First-principles data

| Compound | System | Theory | Remark | Result |
|---|---|---|---|---|
| hydroxylated (101) face of α-cristobalite SiO₂ with 4.9 OH nm⁻² present as single silanols | band of the bend of OH bonded to Si (mixed with the Si-O stretch of OH bonded to Si; motion of the slab's own bonds; the lower in wavenumber of 2 such; one mode per cell) at the reacting site before the step O-SiMe3* + BCl3 → O-BCl2* + SiMe3Cl (earlier: SiMe3(NMe2) binds at O-H and loses NMe2 as HNMe2), cell area 1.6 nm² | PBEsol | such values missed their lab check in r2SCAN+rVV10 | harmonic wavenumber 873 cm-1 |
| decomposition of surface-bound CH₃OH to surface-bound CH₂OH and H on Mo(321) with 1.2 coadsorbed C₆H₆ per nm² | surface cell area 1.67 nm² | r2SCAN+rVV10//rev-vdW-DF2 | the same calculation in rev-vdW-DF2 missed its lab check on clean surfaces' barriers; the clean surface's cell may differ in width | energy of the transition state less that on the clean surface, both relative to the gas 0.06 eV |
| the reaction MoBr4* → MoBr3* + Br* on Si-terminated Mo5Si3(110) | - | r2SCAN+rVV10//rev-vdW-DF2 | the same calculation in rev-vdW-DF2 missed its lab check; it probably has a faster way to split; no saddle was found on the path | energy of the proposed path's top above the adsorbed reactant 0.28 eV; energy of the proposed path's top relative to the gas-phase reactant -2.76 eV |
| MeCp-precovered Ir(111) (1.9 ligands/nm²) with adsorbed HI | surface cell area 1.61 nm² | rev-vdW-DF2 | this method missed its lab check on clean surfaces | adsorption energy (negative if bound) -0.48 eV |
| amorphous In-Ga oxide (In:Ga = 1:1) | O atom (neighbours Ga at 1.89 Å (which has 5 O), Ga at 1.89 Å (5 O), In at 2.17 Å (6 O)), defect-free, quenched sample 8, 1 eV broadening, energy scale calibrated to ZnO's measured peak | LAK with a full core hole on r2SCAN geometries | such values missed their lab check; a learned potential made the glass | onset of the O K-edge absorption (where the cross-section reaches 0.25 Mb) 531.77 eV; centroid of the O K-edge absorption (over 528 to 548 eV) 538.91 eV; peak energy of the O K-edge absorption (1st of 3 peaks) 533.4 eV; peak energy of the O K-edge absorption (2nd of 3 peaks) 536.9 eV; peak energy of the O K-edge absorption (3rd of 3 peaks) 541.3 eV |
| post-reaction complex for the gas-phase ligand metathesis GaH₂F + AlH₃ → GaH₃ + AlH₂F | spin multiplicity 1 | ωB97X-D3(BJ) | - | H-Al Mayer bond order (additional bond between the two reactants) 0.48; total Hirshfeld charge on the first reactant's atoms -0.16 e |
| ZB GaN containing 4.17% lithium and 4.17% niobium (cation basis) | no applied stress, one SQS realization with cell contents Ga₄₄Li₂Nb₂N₄₈ | HSE06 on r2SCAN+rVV10 geometries | not checked against measurements | energy relative to the wurtzite phase 51.6 meV per formula unit |
| amorphous In-Zn-O with In:Zn = 5:1 | In atom (bonded to 5 O; to 6 O without the defect; 1.88 Å from the defect) at an O vacancy (charge 0; the missing O was bonded to 3 In; nearest metals In at 1.8 Å, In at 1.9 Å, In at 2.2 Å, Zn at 3.4 Å and Zn at 3.5 Å) | HSE06 on r2SCAN geometries | such values missed their lab check, which had only other elements; a learned potential made the glass; it may ionize in a larger cell; includes a lasting rearrangement of the glass | quadrupole coupling C_Q of ¹¹⁵In -126 MHz |